First-principles data

Cs2MoSe4 [Pnma]
functional: r²SCAN+rVV10
theoretical density: 4.49 g/cm^3
energy relative to competing phases: -38 meV atom⁻¹
cohesion energy: 3.66 eV atom⁻¹

SrPo [Fm-3m]
functional: PBE
calculated E_gap: 1.61 eV